First-principles data

At the rev-vdW-DF2 level, the reaction cyclo[C(C)CHCHCHCH]* → CHCHC(C)CHCH* on Si-terminated HfSi(210) (axes b < c < a) shows a stretched C–C distance of the dissociating bond in the transition state of 2.21 Å, an absolute value of the transition-state imaginary frequency, frozen slab of 376 cm⁻¹, a net Bader charge of the adsorbate at the transition state of -3.23 e and a zero-point energy contribution to the forward activation barrier of -0.18 eV.